Computed values

DyAg4Cd in F-43m
functional: r²SCAN
incompressibility: 93 GPa